{"formula": "orthorhombic B2CeFe", "sg": "Pnma, #62", "xc": "DFT (r2SCAN)", "computed least direct gap [eV]": 0.37}
{"formula": "orthorhombic CaO5Ti2", "sg": "Pmmn, #59", "xc": "hybrid DFT (HSE06)", "computed band gap [eV]": 4.83}